With rev-vdW-DF2, we obtain for an ordered monolayer of the phosphonic acid C11H25O4P (R-PO(OH)2 → RPO3H* + ½ H2, R = 11-hydroxyundecyl) on (111) face of bare iridium (4.49 molecules per nm², 2 per cell) (remark: this kind of calculation missed its lab check) a monolayer thickness (from the uncoated surface's top atom to the molecules', not counting H) of 15.4 Å.

Calculations on the aqueous cleavage of the Nb-O bond of NbO(OH)2-ONbO(OH)2 (a cluster model of Nb2O5) by H2O2 (keeping its O-O bond) (3 further explicit waters, etchant at 1 mol/L, a path on which the metal first binds the new group) with PBE0-D3(BJ)/SMD//B3LYP-D4 (remark: this method missed its lab check; another path, with a much lower barrier, may be taken instead; rough, as its top isn't a saddle; the metal has fewer neighbors than in many solids, so may react far more easily than its film; the metal may hold too few waters; ωB97M-V's barriers on metals are below measured ones; forms with a further bridge, which can be much lower, were left out) yield a Gibbs energy barrier at 25 °C (largest rise from the reactants or any minimum reached first) of 31.4 kJ/mol and a log10 of the Eyring rate per bond in s⁻¹ (25 °C, 1 mol/L of etchant) of 7.3.

With GGA-PBEsol, we obtain for Ag/Pt(111) (single adatom, 3% biaxial compression) (remark: not checked against measurements) a hopping diffusion barrier in the easiest direction of 0.102 eV.

Calculations on the decomposition of Al(CH₃)₃* to Al(CH₃)₂* + CH₃* on the (110) face of CoAl terminated by both aluminum and cobalt and carrying 14.3 Al adatoms per square nanometer (0.91 nm² cell) with harmonic transition-state theory on r2SCAN+rVV10//rev-vdW-DF2 (remark: the same calculation in rev-vdW-DF2 missed its lab check on clean surfaces' barriers; an adsorbed state may be short-lived; no saddle, as the path falls straight to the products; the slab's lower magnetic state isn't used; DFT didn't follow the whole path) yield a log10 of the backward rate constant in s⁻¹ (300 °C, per site at unit coverages) of 9.9.

With r2SCAN+rVV10, we obtain for the reaction OH* → O* + H* (decomposition of an adsorbed fragment; the group's H moves to a surface N atom that is three or more bonds from its site, and its O atom bonds to a surface In atom that is two bonds from its site) at two bonded surface atoms (In-OH and N-H) on otherwise uncovered (11-20) surface of InN (1.40 nm² cell) (remark: the reference surface relaxed to a lower form) a zero-point correction to the activation barrier of -0.11 eV and a zero-point correction to the reaction energy of 0.01 eV.

With rev-vdW-DF2, we obtain for an ordered monolayer of the thiol C11H22S (R-SH → RS* + ½ H2, R = undec-10-enyl) on bare NiAl(110) (4.33 molecules per nm², 1 per cell) (remark: not checked against measurements) a reaction energy per molecule (from the uncoated surface and the gas, negative if favourable) of -1.93 eV, a reaction energy per area (from the uncoated surface and the gas, negative if favourable) of -8.4 eV/nm² and a work function of the uncoated surface of 4.95 eV.

Calculations on a shorted capacitor of polar (Pca21) Hf0.5Zr0.5O2 (111) between Rh(111) electrodes (6 cation planes thick, ordered alloy, fcc Rh strained to fit the film, abrupt single-domain model, polarization counted from cubic fluorite, with 1/2 O removed for each outermost cation at its top interface, polarized toward the top interface) with PBEsol on r2SCAN+rVV10 geometries (remark: not checked against measurements) yield an out-of-plane electric field in the film (negative if it opposes the polarization) of -0.7 MV/cm.

With B3LYP-D4/C-PCM, we obtain for the cleavage of the Ge–Ge bond in the Ge cluster model Ge(OH)₂F-GeH₃ by aqueous OH⁻ (3 further explicit waters, etchant at 1 mol/L, associative path) (remark: this method missed its lab check; ωB97M-V's barriers for Ge and SiGe are far above those from measured etch rates) a Gibbs energy rise at 25 °C (between the two points that set ωB97M-V's barrier) of 107.0 kJ/mol.

With r2SCAN+rVV10, we obtain for the etch step CH3F(g) → CH3 (on 3 Ni) + F (on 3 Ni) (CH3F breaking its C-F bond) on adsorbate-free Ni(111) (0.83 nm² cell) a zero-point correction to the activation barrier (from the adsorbed state) of -0.13 eV, a zero-point correction to the transition-state energy (relative to the separated reactants) of -0.10 eV, a zero-point correction to the adsorption energy before reaction of 0.03 eV and a zero-point correction to the reaction energy (from the separated reactants to the product) of -0.10 eV.

With LDA on r2SCAN+rVV10 geometries, we obtain for a shorted capacitor of polar (Pca21) Hf0.5Zr0.5O2 (001) between Ti-ended TiN(111) electrodes (8 cation planes thick, ordered alloy, rock-salt TiN strained to fit the film, abrupt single-domain model, polarization counted from cubic fluorite, with Nb in place of all the outermost cations and 1/2 O added for each outermost cation at its top interface, at the top electrode) (remark: the same calculation in r2SCAN+rVV10 missed its lab check; includes any change in the interface's bonding) a change in the electron barrier on polarization switching (pointing away from the electrode minus toward it) of 0.31 eV.

With PBEsol ΔSCF on r2SCAN+rVV10 geometries, we obtain for a surface Ga atom (bonded to 3 N, and to C of the adsorbate; 0.1 Å below the adsorbate-free surface's top heavy atom) beside intact adsorbed acetylacetone (enol) on bare GaN (10-10) substrate (coverage 1.01 per nm²) (remark: its lab check passed, but had no case like this; at best metastable, as a reacted form is lower) a core-level Ga 2p3/2 binding-energy shift (relative to the substrate's own line) of 0.43 eV.

With harmonic transition-state theory on r2SCAN+rVV10//rev-vdW-DF2, we obtain for the reaction AlH3(N(CH3)3)* → AlH3* + N(CH3)3* on Al/Rh-terminated RhAl(110) precovered with 15.8 Al per nm² (1.01 nm² cell) (remark: the same calculation in rev-vdW-DF2 missed its lab check on clean surfaces' barriers; the barrier may be too high, as the path starts above the reactants' lowest state; the surface itself rearranges; may be too fast, as any rise to the separated fragments isn't counted) a log10 of the reaction probability per collision from the gas (300 °C) of -1.0.

With r²SCAN, we obtain for an O atom (bonded to 2 In and 2 Zn; 3.20 Å from the defect) at an O vacancy with one H 4.6 Å away (charge -1; as H on metal; the missing O was bonded to 3 In and 1 Zn; the metals nearest to the vacant site are In at 1.7 Å, In at 2.3 Å, In at 2.5 Å, In at 2.5 Å and Zn at 3.5 Å) in amorphous indium zinc oxide with an atomic In:Zn ratio of 1:1 (remark: such values missed their lab check; a learned potential made the glass; it may ionize in a larger cell; metals trap two of the electrons, and in HSE06 such forms are almost never as stable as charge +1; the sign means little, as η is near 1) a quadrupole coupling C_Q of ¹⁷O of -1.82 MHz and a field-gradient asymmetry η of 0.97.

Calculations on the reaction Ti(CH3)2Cp2(g) + 6 SiH2I2(g) → TiSi2(s) + 6 C2H4(g) + 4 SiI2(g) + 4 HI(g) with rev-vdW-DF2 (remark: this method missed its lab check, putting depositions too far uphill) yield an electronic reaction energy of 8.25 eV, a reaction free energy with each gas at 1 bar (200 °C) of 3.13 eV, a reaction free energy with each gas at 1 bar (300 °C) of 2.07 eV and a reaction free energy with each gas at 1 bar (400 °C) of 1.01 eV.

Calculations on the H penetration TS at TiSi(210) (Si/Ti-terminated) (axes b < c < a, the most weakly bound atom of an adsorbed layer of 10.3 H atoms/nm² (10 per cell), with the others left on the surface, between its most stable site up to 2.15 Å deep and that 2.15 to 4.3 Å deep) with rev-vdW-DF2 (remark: the saddle leads to a state with another adatom moved) yield a largest displacement of a host atom (in the cell, from all its H atoms together) of 0.22 Å and a strain energy of the host lattice (in the cell, from all its H atoms together) of 0.77 eV.

Calculations on a single Rh adatom at an A step (with a square microfacet), with Sn in every second site of its edge, of Rh(111) with transition-state theory on RPBE with PBEsol's prefactor (remark: the same calculation in r2SCAN+rVV10 missed its lab check on barriers; the added element's arrangement is assumed; the prefactor is assumed, and may be tenfold off; only a scale, as the barrier is under 3 kT) yield a rate per path of hopping on the terrace (250 °C) of 2.7e+11 s⁻¹ and a rate per path of hopping on the terrace (400 °C) of 5e+11 s⁻¹.

Calculations on Bi at the Al position in ordered AlSb$_{0.5}$As$_{0.5}$ (P$\bar{4}$m2, No. 115) (ordered alloy) with G₀W₀@r2SCAN + r2SCAN+rVV10 relaxation energies (remark: spin-orbit coupling matters here, and is left out; a charge may not be stable; not converged with the cell's size; not checked against measurements) yield a transition level above valence band (+2/+1) of 0.21 eV.

With r2SCAN+rVV10, we obtain for a C atom (in a molecule with no bond to the surface; bonded to H and 2 C; one of 5 alike) of intact adsorbed SiPh(OMe)3 on β-Si₃N₄(0001) surface with 6.0 NH₂ and 6.0 NH groups per nm² (coverage 0.67 per nm²) a bond length C-H of 1.08 Å, a bond length C-C of 1.39 Å and a height above the adsorbate-free surface's top heavy atom of 4.1 Å.

With rev-vdW-DF2, we obtain for the cleavage of AlClI₃* into AlClI₂* and I* on Al/Cu-terminated η2-CuAl(001) (setting with b shortest and a longest) a Al-I distance in the transition state (breaking bond) of 3.43 Å, a magnitude of the transition state's imaginary frequency (rigid slab) of 15 cm-1, a net Bader charge on the adsorbate in the transition state of -1.24 e and a zero-point correction to the forward barrier of 0.00 eV.

Calculations on Pd_Al in Al₃Ta(110) (Al termination, depth 1.1 Å) with BEEF-vdW on rescaled rev-vdW-DF2 geometries (remark: the same calculation in rev-vdW-DF2 missed its lab check on pure metals) yield a substitution energy (Pd taken from solid Pd, Al returned to solid Al) of -0.06 eV and a segregation energy (from the like site 4.0 Å deep, negative if this site is favored) of -0.53 eV.

With r²SCAN, we obtain for Mg-W codoped zincblende AlN with 6.25% and 2.08% of the cations replaced, respectively (stress-free, one quasi-random Al44Mg3WN48 cell) (remark: not checked against measurements) a lattice constant a of 4.399 Å.

Calculations on a C atom (bonded to 3 H and N; one of 8 alike) of intact adsorbed Hf(NMe2)4 on bare AlN (10-10) substrate (coverage 0.59 per nm²) with r2SCAN ΔSCF on r2SCAN+rVV10 geometries (remark: not checked against measurements; partly dissociated, with a bond stretched by over 18%) yield a core-level C 1s binding-energy shift (relative to C bonded to 3 H and N in gaseous Hf(NMe2)4, a mean over 8 such atoms) of 0.12 eV, an initial-state part of the C 1s shift (relative to C bonded to 3 H and N in gaseous Hf(NMe2)4, a mean over 8 such atoms) of 1.04 eV and a final-state (screening) part of the C 1s shift (relative to C bonded to 3 H and N in gaseous Hf(NMe2)4, a mean over 8 such atoms) of -0.92 eV.

Calculations on the Zn_Y defect in cubic Y₂O₃ (charge +2, spin 3/2, on the Y site with 6 O at a mean 2.28 Å, about C3 symmetry, nucleus: Y with 6 O at 2.20 to 2.39 Å, 2.39 Å from the atom with the most spin, mean of 3 alike) with PBEsol on HSE06 geometries (remark: a lower, rearranged state exists; the ground state is unsure; the isotropic part lacks core polarization) yield an isotropic ⁸⁹Y hyperfine coupling a of 2.24 MHz and an axial ⁸⁹Y hyperfine coupling b (A∥ = a + 2b) of -0.41 MHz.

Calculations on a Zn atom (bonded to 4 O; 3.39 Å from the defect) (the lower in coupling of 2 such) at an O vacancy holding one H (charge -1; as H on metal; the missing O was bonded to 1 Ga and 2 Zn; nearest metals Ga at 1.8 Å, Zn at 1.9 Å, Zn at 2.5 Å, Ga at 2.9 Å and Zn at 3.4 Å) in amorphous 1:3:6 indium-gallium-zinc oxide with LAK on r2SCAN geometries (remark: such values missed their lab check; a learned potential made the glass; it may ionize in a larger cell; metals trap two of the electrons, and in HSE06 such forms are almost never as stable as charge +1) yield a quadrupole coupling C_Q of ⁶⁷Zn of 13.5 MHz.

Calculations on an F atom (bonded to Si of the surface) of reacted F2 (split into CH3F (with CH3 from the slab, with no bond to the surface) and F (on Si)) on Si(111) surface with each topmost Si atom capped by one CH₃ (coverage 0.87 per nm²) with HSE06 ΔSCF on r2SCAN+rVV10 geometries (remark: other products may be lower) yield a core-level F 1s binding energy (from the vacuum level of the adsorbate-free surface, calibrated to one measured line) of 689.38 eV.

With rev-vdW-DF2//r2SCAN+rVV10, we obtain for the reaction O-H* + O-AlMe(OiPr)* → (O)2Al(OiPr)* + CH4 (later ligand exchange; following O-H* + AlMe2(OiPr) → O-AlMe(OiPr)* + CH4; the grafted Al is bonded to one O and one OH of the surface) on hydroxylated α-Al₂O₃(0001) surface (15.3 bridging OH nm⁻²) (1.37 nm² cell) (remark: not checked against measurements) a reaction energy (to the separated products, at the best site found) of -1.28 eV.

With r2SCAN + T-matrix and Boltzmann transport, we obtain for the Mgᵢ defect in zinc-blende AlSb (charge +2, no free-carrier scattering, 1e20 defects/cm³) (remark: this method missed its lab check on dopants that give free carriers; the defect's scattering is probably a little low) a mean phonon-defect scattering rate (0.5 THz) of 0.013 ns⁻¹, a mean phonon-defect scattering rate (1 THz) of 0.36 ns⁻¹, a mean phonon-defect scattering rate (1.5 THz) of 4.8 ns⁻¹, a mean phonon-defect scattering rate (2 THz) of 24 ns⁻¹ and a mean phonon-defect scattering rate (3 THz) of 67 ns⁻¹.

With HSE, we obtain for Si on Ga's site next to interstitial H in zinc-blende GaP (F-43m) (charge +1, spin 1/2, about C3v symmetry, nucleus: P with 1 Si at 2.24 Å and 3 Ga at 2.38 to 2.41 Å, 4.31 Å from the atom with the most spin, mean of 3 alike) (remark: this charge is never the stable one; the isotropic part lacks core polarization) an isotropic ³¹P hyperfine coupling a of 7.90 MHz and an axial ³¹P hyperfine coupling b (A∥ = a + 2b) of 7.27 MHz.

Calculations on gaseous AsMe2(NEtMe) (name: (ethylmethylamino)dimethylarsine) with r2SCAN-D4//ωB97X-D3(BJ) (remark: not checked against measurements) yield a vertical ionization energy of 7.62 eV and an adiabatic ionization energy of 6.96 eV.

With r²SCAN, we obtain for an O atom (bonded to 1 In and 2 Ga; 2.94 Å from the defect) at an O vacancy holding one H (charge -1; as H on metal; the missing O was bonded to 1 In and 2 Ga; nearest metals Ga at 1.6 Å, In at 1.7 Å, Ga at 2.2 Å, Ga at 3.3 Å and In at 3.4 Å) in amorphous indium gallium oxide with an atomic In:Ga ratio of 1:5 (remark: such values missed their lab check; a learned potential made the glass; metals trap two of the electrons, and in HSE06 such forms are almost never as stable as charge +1; includes a lasting rearrangement of the glass) a quadrupole coupling C_Q of ¹⁷O of 4.69 MHz and a field-gradient asymmetry η of 0.38.

Calculations on a Ga atom (bonded to 5 O; 3.70 Å from the defect) at an O vacancy with one H 3.2 Å away (charge -1; as H on metal; the missing O was bonded to 2 In, 1 Ga and 1 Zn; the metals nearest to the vacant site are Ga at 1.5 Å, In at 1.9 Å, In at 2.1 Å, Ga at 3.7 Å and In at 3.8 Å) in amorphous 4:1:1 indium-gallium-zinc oxide with r²SCAN (remark: not checked against measurements; a learned potential made the glass; it may ionize in a larger cell; metals trap two of the electrons, and in HSE06 such forms are almost never as stable as charge +1; includes a lasting rearrangement of the glass; without the cell's charged background, about 0.2 eV higher per unit of positive charge; with the core hole its sign may differ) yield an initial-state Ga 1s binding-energy shift (relative to its element's mean in the defect-free film) of 0.47 eV and an initial-state Ga 1s binding-energy shift (relative to the same atom without the defect) of 0.36 eV.

Calculations on a pair of substitutional titanium (replacing ruthenium) and interstitial nitrogen atoms in Ru (P6₃/mmc, no. 194) (96-site supercell, 3.36 Å apart, sharing 3 host neighbours, N beside 6 Ru) with PBEsol on rescaled r2SCAN geometries (remark: not checked against measurements) yield a binding energy (positive if they attract) of 0.179 eV.